| crystal | symmetry | case | method | ionization energy [eV] |
|---|---|---|---|---|
| NaNCO (112̄0) surface | R3m | 6.9 Å thick | PBE | 6.2 |